According to rev-vdW-DF2, adsorbed O$_{2}$ on Rh(111) with preadsorbed CO at 9.9 per nm² (cell cross-section 1.01 nm^2) has a nearest surface Rh distance from adsorbate O of 1.97 Å and a d_O–O of the adsorbed species of 1.40 Å.